Compound, Symmetry, Theory, Result
Mg5Ag5Ga2, #12, r2SCAN, unscreened plasma frequency 6.06 eV; Fermi velocity vF (rms) 9.85 ×10⁵ m/s; ρλ 14.1 ×10⁻¹⁶ Ω m²; plasma frequency along the direction where it is lowest 5.48 eV; maximum Drude plasma frequency 6.41 eV; ρλ product along the best axis 13.0 ×10⁻¹⁶ Ω m²
Ba6Rh2Te, #162, r2SCAN, magnetization 0.017 T; spin polarization at the Fermi level 0.0 %
La2IrGa10, I4/mmm, r2SCAN, ρλ product along the least favorable axis 38.4 ×10⁻¹⁶ Ω m²
Mg4Pt2InAl, P-6m2, r2SCAN, electronic DOS at the Fermi energy 0.30 per eV per atom